Computed values

[GaF3(OH)(H2O)]⁻ dissolved in water, trigonal-bipyramidal coordination, total spin 0 by B3LYP-D4/C-PCM with no outer waters => d_min(Ga–F) 1.839 angstrom, largest gallium–fluorine bond distance 1.867 angstrom, Ga–OH bond length 1.845 angstrom, Ga–OH₂ distance 2.296 angstrom